Calculated properties

PBEsol at r²SCAN's lattice run on zincblende gallium arsenide, B_Ga–V_Ga complex, charge -3, Cs symmetry, local vibrational mode: the highest of 3 finished: harmonic vibrational frequency (64-site supercell, single k-point) = 546 1/cm
GGA-PBEsol run on α-cristobalite SiO2(101) surface with 4.9 NH2/nm², band of the umbrella of CH3 bonded to Si (3 modes per cell) at the reacting site after the step N-H* + SiMe3(NMe2) → N-SiMe3* + HNMe2, slab model with a cell area of 1.6 nm² (remark: such values missed their lab check in r2SCAN+rVV10; one of several forms of this termination; the product may have lower forms) finished: intensity-weighted ⟨ν̃_harm⟩ = 1199 1/cm
RPBE at r²SCAN's lattice run on β-silicon nitride (P63/m), P_Si–V_Si complex, charge -3, Cs symmetry, local vibrational mode: the 3rd highest of 3 found about its light atoms, mostly of atoms other than the defect's P, in a phonon gap (remark: its lab check passed, but had no case like this; further local modes may be missing; may lie within the host's longitudinal optical band) finished: harmonic wavenumber = 780 1/cm
rev-vdW-DF2 run on OH/H-terminated Si(100)-(2×1) (one of each per dimer, all OH on the same side of the dimer row), band of the antisymmetric Si-O stretch of O bonded to two Si (one mode per cell) at the reacting site after the step O-H* + SiMe3(NMe2) → O-SiMe3* + HNMe2, slab model with a cell area of 1.2 nm² (remark: the product may have lower forms) finished: harmonic wavenumber = 984 1/cm
r²SCAN run on 4H-silicon carbide, H_i–O_i complex, 4H polytype, charge +1, Cs symmetry, local vibrational mode: the 3rd highest of 7, mainly a stretch of C-O finished: harmonic wavenumber = 1154 1/cm, harmonic vibrational frequency with ¹⁸O substituted for ¹⁶O at the defect O atom = 1129 1/cm, harmonic wavenumber for ¹²C → ¹³C isotopic substitution at a site 1.09 Å from the H atom of the defect = 1129 1/cm
r²SCAN+rVV10 run on hydroxylated m-ZrO2(-111) (4.5 μ-OH per nm²), band of the O-H stretch of OH bonded to two Zr (6 modes per cell), slab model with a cell area of 1.3 nm² (remark: such values missed their lab check in r2SCAN+rVV10) finished: intensity-weighted ⟨ν̃_harm⟩ = 3764 1/cm, Morse-corrected vibrational frequency = 3576 1/cm, harmonic wavenumber after deuteration (H → D) = 2739 1/cm
PBEsol at r²SCAN's lattice run on corundum (alumina), C_Al–Y_Al complex, charge +1, C1 symmetry, local vibrational mode: the highest of 3 (remark: its lab check passed, but had no case like this) finished: harmonic wavenumber = 1417 1/cm
RPBE at r²SCAN's lattice run on monoclinic HfO2 (P21/c), interstitial N next to interstitial N, charge +4, Ci symmetry, local vibrational mode: the highest of 5, shared by the defect's N and N (remark: its lab check passed, but had no case like this) finished: harmonic wavenumber = 996 1/cm
rev-vdW-DF2 run on AlN(10-10) with NH2 and H coadsorbed one per site on all first-layer Al and N atoms respectively, band of the antisymmetric Hf-N stretch of N bonded to two C and Hf (mixed with the rock of CH3 bonded to N; one mode per cell) at the reacting site after the step N-H* + Hf(NMe2)4 → N-Hf(NMe2)3* + HNMe2, slab model with a cell area of 0.9 nm² (remark: the product may have lower forms; less sure, as it couples to atoms that were held) finished: harmonic wavenumber = 510 1/cm
GGA-PBEsol run on OH/H-terminated Ge(100)-(2×1) (one of each per dimer, all OH on the same side of the dimer row), band of the skeletal bend at N bonded to two C and Hf (mixed with the skeletal bend at Hf bonded to three N and O; rock of CH3 bonded to C; 2 modes per cell) at the reacting site after the step O-H* + Hf(NEtMe)4 → O-Hf(NEtMe)3* + HNEtMe, slab model with a cell area of 1.3 nm² (remark: the product may have lower forms) finished: intensity-weighted ⟨ν̃_harm⟩ = 429 1/cm
HSE06 at r²SCAN's lattice run on HfZrO4 (Pc), Mg on Hf's site next to interstitial H, polar orthorhombic phase, Hf and Zr in alternate (001) planes, charge -1, C1 symmetry, local vibrational mode: the 2nd highest of 2, a bend or wag of H across its bond to O finished: harmonic wavenumber = 916 1/cm
GGA-PBEsol run on otherwise clean GaN(10-10), band of the bend of NH bonded to three Ga (2 modes per cell) at the reacting site before the step H* + H* → H2(g) (at two bonded surface atoms (Ga-H and N-H)), slab model with a cell area of 1.3 nm² finished: intensity-weighted ⟨ν̃_harm⟩ = 921 1/cm